Computed values

When Cd₂OS (110) in Cmc2₁, orthorhombic (slab thickness = 10.5 Å) is calculated with r2SCAN+SOC (remark: doubtful: the cells may differ in a second way, such as a distortion that only some of them made, so their differences needn't come from the stated change), the calculated bandgap energy is 1.04 eV.
When Ca₂Zn₂SiGe in P-6m2, hexagonal is calculated with HSEsol, the calculated bandgap energy is 0.00 eV.
We ran GGA-PBEsol on Ti₂NbSn (010) in Cmcm, orthorhombic (slab thickness = 9.6 Å) and found that its calculated bandgap energy is 0.00 eV.
When Ba₄SbI₅ (010) in C2/m, monoclinic (slab thickness = 10.1 Å) is calculated with HSE12, the calculated bandgap energy is 2.11 eV.